Simulation summary

PBEsol ΔSCF on HSE06 geometries predicts that a Si atom (bonded to 4 O at 1.58 to 1.69 Å; 6.6 Å from the defect's centre; 0.9 Å into the amorphous SiO2 from the interface) at an O vacancy with added H (charge +3; 1.4 Å into the amorphous SiO2 from the interface) in a stack of o-Hf0.5Zr0.5O2(100) on a-SiO2 (remark: atoms' shifts narrowly missed their lab check; one small model of the interface; the alloy is an ordered stand-in; includes a wider rearrangement of the stack; atoms move off their sites; the passivant doesn't stay bonded at the defect; the frozen core made Si's shifts 12% too large in test molecules) has a Si 2p BE shift (reference: mean peak position inside the amorphous SiO2, defect absent) of 0.49 eV, a Si 2p initial-state shift with respect to the average binding energy in the interior of the amorphous SiO2 without the defect of 0.92 eV and a screening contribution to the Si 2p binding-energy shift with respect to the average inside the a-SiO2 without the defect of -0.43 eV.
HSE06 ΔSCF on r2SCAN geometries gives an iridium interstitial in beta-Si3N4 [P6_3/m] (charge -3, atom: Si with 4 N at 1.81 to 1.91 Å and 1 Ir at 2.40 Å, 2.4 Å from the defect) (remark: such values missed their lab check; the frozen core may make Si's shifts 10 to 20% too large) a Si 2p core-level binding energy shift from the defect-free crystal of -2.17 eV.
PBEsol ΔSCF on HSE06 geometries gives a Si atom (bonded to 1 H at 1.81 Å and 3 C at 1.84 to 1.86 Å; bonded to the added H; 5.9 Å into the 4H-SiC from the interface at the Si face (0001) of 4H-SiC) at interstitial H (charge +1; 4.5 Å into the 4H-SiC from the interface at the Si face (0001) of 4H-SiC) in a stack of model 3 of SiO2 on polar 4H-SiC surfaces (remark: atoms' shifts narrowly missed their lab check; one small model of the interface; the frozen core made Si's shifts 12% too large in test molecules) a Si 2p core-level shift relative to the same atom in the defect-free structure of 0.99 eV, a Si 2p core-level shift in the initial-state approximation, with respect to the same atom in the absence of the defect of 1.06 eV and a final-state component of the Si 2p CLS vs. the same atom in the defect-free cell of -0.07 eV.
r2SCAN ΔSCF on HSE06 geometries gives a Si atom (bonded to 4 O at 1.62 to 1.64 Å; 5.4 Å from the defect's centre; 4.0 Å into the amorphous SiO2 from the other interface) at interstitial H (charge +1; 4.7 Å into the amorphous SiO2 from the interface) in a stack of SiO2 on Si(001) under 1.5% biaxial tension (remark: atoms' shifts narrowly missed their lab check; one small model of the interface; the frozen core made Si's shifts 12% too large in test molecules; includes this model's interface dipole) a Si 2p CLS vs. the average BE inside defect-free Si of 5.12 eV.
HSE06 ΔSCF on r2SCAN geometries predicts that N on Ge's site next to Si on Ge's site in diamond-cubic Ge [Fd-3m] (at the measured lattice, charge +1, atom: Si with 1 N at 1.91 Å and 3 Ge at 2.47 Å, part of the defect) (remark: such values missed their lab check; one k-point can split like atoms by about 0.3 eV; the frozen core may make Si's shifts 10 to 20% too large) has a Si 2p BE shift referenced to the silicon-on-germanium defect with charge 0 of 1.08 eV.
r2SCAN ΔSCF gives the silicon-nitrogen pair (Si_B–N_B) in h-BN [P6_3/mmc] (at the measured lattice, charge +1, atom: Si with 4 N at 1.66 to 1.94 Å, part of the defect) (remark: such values missed their lab check; the frozen core may make Si's shifts 10 to 20% too large) a Si 2p BE shift referenced to the silicon-on-boron defect with charge +1 of 0.09 eV, an initial-state Si 2p binding-energy shift with respect to the Si_B defect with charge +1 of 0.15 eV and a final-state contribution to the Si 2p core-level shift relative to Si on the B site in charge state +1 of -0.06 eV.
HSE06 ΔSCF predicts that a Si atom (bonded to 3 Si at 2.35 to 2.40 Å; 2.1 Å from the defect's centre; 7.6 Å into the Si from the other interface) at a Si vacancy (charge -1; spin moment 1 μB; 7.5 Å into the Si from the interface) in a stack of fully strained Si0.75Ge0.25 on Si(001) (remark: atoms' shifts narrowly missed their lab check; one small model of the interface; the mean of any spin-split line; includes a move of the unpaired electrons, which photoemission may not show; the frozen core made Si's shifts 12% too large in test molecules) has a Si 2p core-level shift relative to the same atom in the defect-free structure of -1.00 eV.
HSE06 ΔSCF predicts that a Si atom (bonded to 2 Si at 2.35 Å and 1 Ge at 2.55 Å; 2.0 Å from the defect's centre; 7.9 Å into the Si0.75Ge0.25 from the interface) at a Si vacancy (charge 0; 8.9 Å into the Si0.75Ge0.25 from the interface) in a stack of SiO2 on Si0.75Ge0.25(001) biaxially strained to the Si lattice constant (remark: atoms' shifts narrowly missed their lab check; one small model of the interface; the alloy is an ordered stand-in; the frozen core made Si's shifts 12% too large in test molecules; not converged with the cell's size) has a Si 2p core-level shift relative to the same atom in the defect-free structure of 0.01 eV.
PBEsol ΔSCF on HSE06 geometries predicts that a Si atom (bonded to 3 Ge at 2.36 to 2.38 Å and 1 Si at 2.38 Å; 5.5 Å from the defect's centre; 6.0 Å into the Si0.5Ge0.5 from the Si0.5Ge0.5/SiO2 interface at the channel's upper face) at interstitial H (charge +1; 8.1 Å into the Si0.5Ge0.5 from the Si0.5Ge0.5/SiO2 interface at the channel's lower face) in a stack of HfO2/SiO2 on Si0.5Ge0.5(001) strained to Si (remark: atoms' shifts narrowly missed their lab check; one small model of the interface; the alloy is an ordered stand-in; includes a wider rearrangement of the stack; atoms move off their sites; the frozen core made Si's shifts 12% too large in test molecules) has a Si 2p core-level shift relative to the same atom in the defect-free structure of 0.16 eV, a Si 2p core-level shift in the initial-state approximation, with respect to the same atom in the absence of the defect of 0.17 eV and a final-state component of the Si 2p CLS vs. the same atom in the defect-free cell of -0.01 eV.
HSE06 ΔSCF predicts that a Si atom (bonded to 3 N at 1.76 to 1.78 Å; 1.8 Å from the defect's centre; 6.5 Å into the amorphous Si3N4 from the interface) at an N vacancy (charge -3; 6.2 Å into the amorphous Si3N4 from the interface) in a stack of SiO2 on Si3N4 (remark: atoms' shifts narrowly missed their lab check; one small model of the interface; not converged with the cell's size; the frozen core made Si's shifts 12% too large in test molecules) has a Si 2p core-level shift relative to the same atom in the defect-free structure of -3.15 eV.
HSE06 ΔSCF predicts that a Si atom (bonded to 1 H at 1.67 Å, 1 O at 1.70 Å, 2 Si at 2.31 to 2.32 Å and 1 Ge at 2.36 Å; bonded to the added H; 2.5 Å into the Si0.5Ge0.5 from the interface) at interstitial H (charge -1; 3.3 Å into the Si0.5Ge0.5 from the interface) in a stack of SiO2 on Si0.5Ge0.5(001) strained to Si (remark: atoms' shifts narrowly missed their lab check; one small model of the interface; the alloy is an ordered stand-in; the frozen core made Si's shifts 12% too large in test molecules) has a Si 2p core-level shift relative to the same atom in the defect-free structure of -1.00 eV.
PBEsol ΔSCF on r2SCAN geometries predicts that the chlorine-boron pair (Cl_C–B_C) in 4H-SiC (4H polytype, charge +2, on the C site with 4 Si at 1.88 to 1.90 Å and the C site with 4 Si at 1.89 Å, atom: Si with 2 C at 1.83 Å, 1 B at 1.85 Å and 1 Cl at 2.33 Å, 1.8 Å from the defect) (remark: such values missed their lab check; the frozen core may make Si's shifts 10 to 20% too large) has a Si 2p BE shift referenced to the same crystallographic site in the pristine host of 0.69 eV and a ΔEB(Si 2p) relative to the perfect-crystal Si site average of 0.67 eV.
r2SCAN ΔSCF on HSE06 geometries predicts that a Si atom (bonded to 3 Si at 2.35 to 2.39 Å; 2.1 Å from the defect's centre; 3.0 Å into the Si0.75Ge0.25 from the Si0.75Ge0.25/SiO2 interface at the channel's upper face) at a Si vacancy (charge -2; 1.7 Å into the Si0.75Ge0.25 from the Si0.75Ge0.25/SiO2 interface at the channel's upper face) in a stack of HfO2/SiO2 on Si0.75Ge0.25(001) strained to Si (remark: atoms' shifts narrowly missed their lab check; one small model of the interface; the alloy is an ordered stand-in; atoms move off their sites; the frozen core made Si's shifts 12% too large in test molecules) has a Si 2p BE shift (reference: mean line position inside defect-free Si0.75Ge0.25) of -1.40 eV.
PBEsol ΔSCF on HSE06 geometries predicts that a Si atom (bonded to 3 Si at 2.35 to 2.42 Å; 2.1 Å from the defect's centre; 2.0 Å into the Si from the interface) at a Si vacancy (charge -2; 3.4 Å into the Si from the interface) in a stack of fully strained Si0.5Ge0.5 on Si(001) (remark: atoms' shifts narrowly missed their lab check; one small model of the interface; the frozen core made Si's shifts 12% too large in test molecules; includes this model's interface dipole) has a Si 2p BE shift (reference: mean line position inside defect-free Si0.5Ge0.5) of -0.78 eV, an initial-state contribution to the Si 2p core-level shift relative to the mean line position inside defect-free Si0.5Ge0.5 of -0.66 eV and a final-state contribution to the Si 2p binding-energy shift relative to the mean line inside defect-free Si0.5Ge0.5 of -0.12 eV.
PBEsol ΔSCF on r2SCAN geometries predicts that the sulfur-platinum pair (S_Si–Pt_Si) in diamond cubic Si [Fd-3m] (charge -2, atom: Si with 1 S at 2.10 Å, 2 Si at 2.34 to 2.35 Å and 1 Pt at 2.41 Å, 2.1 Å from the defect) (remark: such values missed their lab check; one k-point can split like atoms by about 0.3 eV; the frozen core may make Si's shifts 10 to 20% too large) has a Si 2p core-level binding energy shift from the defect-free crystal of -0.37 eV.
PBEsol ΔSCF on HSE06 geometries predicts that a Si atom (bonded to 3 O at 1.66 to 1.84 Å and 1 Hf at 2.80 Å; 1.3 Å from the defect's centre; 0.7 Å into the amorphous SiO2 from the SiO2/HfO2 interface nearest the channel's upper face) at an O vacancy (charge 0; 0.1 Å into the amorphous HfO2 from the SiO2/HfO2 interface nearest the channel's upper face) in a stack of HfO2/SiO2/Si(001) (remark: atoms' shifts narrowly missed their lab check; one small model of the interface; includes a wider rearrangement of the stack; atoms move off their sites; a final state kept from drawing electrons into an empty level; the frozen core made Si's shifts 12% too large in test molecules; includes this model's interface dipole) has a Si 2p CLS vs. the average BE inside defect-free Si of 2.44 eV, an initial-state term of the Si 2p XPS chemical shift, measured from the mean peak position within the Si layer of the defect-free model of 1.06 eV and a Si 2p final-state shift, referenced to the mean peak position in the interior of the pristine Si of 1.38 eV.
HSE06 ΔSCF predicts that a Si atom (bonded to 3 O at 1.60 to 1.63 Å and 1 N at 1.74 Å; bonded to the added N; 3.3 Å into the amorphous SiO2 from the interface) at an O vacancy with added N (charge +1; 1.6 Å into the amorphous SiO2 from the interface) in a stack of a-SiO2/a-InGaZnO4 stack (model 2) (remark: atoms' shifts narrowly missed their lab check; one small model of the interface; the frozen core made Si's shifts 12% too large in test molecules) has a Si 2p BE shift (reference: mean peak position inside the amorphous SiO2, defect absent) of -0.01 eV.
r2SCAN ΔSCF on HSE06 geometries predicts that an added Si atom (bonded to 3 N at 1.89 to 1.91 Å; 0.7 Å into the GaN from the interface at the Ga face (0001) of GaN) at a Ga dangling bond (backed by three N) with Si in place of the Ga (charge 0; 0.7 Å into the GaN from the interface at the Ga face (0001) of GaN) in a stack of GaN(0001) with an overlayer of Al2SiO5 (remark: atoms' shifts narrowly missed their lab check; one small model of the interface; the frozen core made Si's shifts 12% too large in test molecules; includes this model's interface dipole) has a Si 2p BE shift (reference: mean peak position inside the amorphous Al2SiO5, defect absent) of -2.24 eV.
PBEsol ΔSCF on r2SCAN geometries gives the zinc-silicon pair (Zn_In–Si_In) in cubic In2O3 (charge 0, on the In site with 6 O at 2.13 to 2.23 Å, atom: Si with 4 O at 1.65 to 1.70 Å, part of the defect) (remark: such values missed their lab check; the frozen core may make Si's shifts 10 to 20% too large) a Si 2p BE shift referenced to the silicon-on-indium defect with charge +1 of -0.87 eV.
r2SCAN ΔSCF gives the silicon-beryllium pair (Si_In–Be_Ga) in CuAu-type InGaAs2 (In and Ga in alternate (001) planes (the real alloy is mostly random), charge 0, atom: Si with 4 As at 2.40 to 2.42 Å, part of the defect) (remark: such values missed their lab check; one k-point can split like atoms by about 0.3 eV; the frozen core may make Si's shifts 10 to 20% too large) a Si 2p BE shift referenced to the silicon-on-gallium defect with charge +1 of -0.34 eV, an initial-state Si 2p binding-energy shift with respect to the Si_Ga defect with charge +1 of -0.33 eV and a final-state contribution to the Si 2p core-level shift relative to Si on the Ga site in charge state +1 of -0.01 eV.
HSE06 ΔSCF on r2SCAN geometries gives the silicon-silicon pair (Si_Al–Si_Al) in cubic AlAs (charge 0, atom: Si with 4 As at 2.34 to 2.41 Å, part of the defect) (remark: such values missed their lab check; one k-point can split like atoms by about 0.3 eV; the frozen core may make Si's shifts 10 to 20% too large) a Si 2p BE shift referenced to the silicon-on-aluminum defect with charge +1 of -0.53 eV.
r2SCAN ΔSCF on HSE06 geometries gives a Si atom (bonded to 3 O at 1.63 to 1.64 Å and 1 Si at 2.37 Å; 1.4 Å from the defect's centre; 2.6 Å into the amorphous SiO2 from the interface at the Ga face (0001) of GaN) at an O vacancy (charge 0; 2.5 Å into the amorphous SiO2 from the interface at the Ga face (0001) of GaN) in a stack of SiO2/GaN system (polar GaN orientations) (remark: atoms' shifts narrowly missed their lab check; one small model of the interface; the frozen core made Si's shifts 12% too large in test molecules) a Si 2p core-level shift relative to the same atom in the defect-free structure of -0.62 eV.
PBEsol ΔSCF on HSE06 geometries gives a Si atom (bonded to 3 N at 1.75 to 1.83 Å and 1 Si at 2.57 Å; 1.3 Å from the defect's centre; 3.3 Å into the amorphous Si3N4 from the interface at the N face (000-1) of GaN) at an N vacancy (charge +1; 4.0 Å into the amorphous Si3N4 from the interface at the N face (000-1) of GaN) in a stack of Si3N4 on the polar faces of GaN (remark: atoms' shifts narrowly missed their lab check; one small model of the interface; the frozen core made Si's shifts 12% too large in test molecules) a Si 2p BE shift (reference: mean peak position inside the amorphous Si3N4, defect absent) of -0.40 eV, a Si 2p initial-state shift with respect to the average binding energy in the interior of the amorphous Si3N4 without the defect of 0.05 eV and a screening contribution to the Si 2p binding-energy shift with respect to the average inside the a-Si3N4 without the defect of -0.45 eV.
r2SCAN ΔSCF on HSE06 geometries predicts that a Si atom (bonded to 4 O at 1.59 to 1.74 Å; 0.0 Å from the defect's centre; 0.6 Å into the amorphous SiO2 from the interface) at a regular Si atom (as a self-trapping site) (charge +2; 0.6 Å into the amorphous SiO2 from the interface) in a stack of m-HfO2(001)/a-SiO2 heterostructure (remark: atoms' shifts narrowly missed their lab check; one small model of the interface; the frozen core made Si's shifts 12% too large in test molecules) has a Si 2p BE shift (reference: mean peak position inside the amorphous SiO2, defect absent) of 0.78 eV.